First-principles data

tetragonal Mn₂FeNi [P4/mmm, #123]; r2SCAN meta-GGA; maximum local magnetic moment 3.63 μ_B; μ_0M_s 0.47 T; abs(P(E_F)) 81 %; energetic preference for ferromagnetism over the lowest-lying alternative ordering -76 meV per magnetic atom